Ca8Rh [Fm-3m] by DFT-PBEsol -> longitudinal speed of sound in a polycrystal 3.857 km/s, transverse speed of sound in a polycrystal 2.049 km/s, elastic Debye temperature 204.4 K
Fe4Pt3Mn [Pmmm] by DFT-r2SCAN -> longitudinal speed of sound in a polycrystal 4.532 km/s, transverse speed of sound in a polycrystal 2.166 km/s, elastic Debye temperature 301.8 K